First-principles data

Mg8Hg23RhSe32 (P-42m) was studied in r²SCAN+rVV10, where its density equals 6.88 g/cm³, its energy above competing phases equals 67 meV/atom, its cohesive energy equals 2.44 eV/atom and its states at Fermi level equals 0.00 per eV per atom.

When TiS2 (P-3m1) is measured, the band gap is 0.2 eV (approximate, degenerate semiconductor). Within r²SCAN+rVV10, TiS₂ (P6₃/mmc, No. 194) is found to have a calculated band gap of 0.00 eV.

The (1 1 0) surface plane of MgZnHfO₄ (P4₁22, No. 91) was studied in DFT (r2SCAN), where its surface energy equals 1.30 J/m².

Within DFT (r2SCAN), rutile-type SiO₂ is found to have a hole self-trapping energy of 0.03 eV and a depth of the self-trapped hole's level of 0.91 eV.